r2SCAN gives Pd2Au3Zn (space group P-1, triclinic) a states at Fermi level with spin-orbit coupling of 0.34 per eV per atom.
r2SCAN+rVV10 predicts that PtPb3Bi (space group P42/mnm) has a states at Fermi level with spin-orbit coupling of 0.43 per eV per atom.
r2SCAN gives YPdAgAu (space group F-43m) a states at Fermi level with spin-orbit coupling of 0.38 per eV per atom.
r2SCAN gives Pd4AgAu5 (space group P4/mmm, tetragonal) a states at Fermi level with spin-orbit coupling of 0.34 per eV per atom.
r2SCAN gives Na3Pu3TaS8 (space group R-3m, rhombohedral) a states at Fermi level with spin-orbit coupling of 0.30 per eV per atom.
r2SCAN predicts that BaAuZn (space group Immm, orthorhombic) has a states at Fermi level with spin-orbit coupling of 0.54 per eV per atom.
r2SCAN predicts that LaIrPd2Al4 (space group R-3m) has a states at Fermi level with spin-orbit coupling of 0.39 per eV per atom.
r2SCAN gives Ni3Ir2 (space group R-3m, rhombohedral) a states at Fermi level with spin-orbit coupling of 1.09 per eV per atom and a cohesive energy with spin-orbit coupling of 5.26 eV/atom.
r2SCAN predicts that HfNi2Cu (space group Pmmn, orthorhombic) has a states at Fermi level with spin-orbit coupling of 0.47 per eV per atom and a cohesive energy with spin-orbit coupling of 5.12 eV/atom.
r2SCAN gives YPtSi3 (space group P2/m, monoclinic) a states at Fermi level with spin-orbit coupling of 0.21 per eV per atom and a cohesive energy with spin-orbit coupling of 5.45 eV/atom.
r2SCAN predicts that Ni3SnSb5 (space group P2/m, monoclinic) has a states at Fermi level with spin-orbit coupling of 0.36 per eV per atom.
r2SCAN+rVV10 gives PtAu2Bi4 (space group Cmmm, orthorhombic) a states at Fermi level with spin-orbit coupling of 0.44 per eV per atom.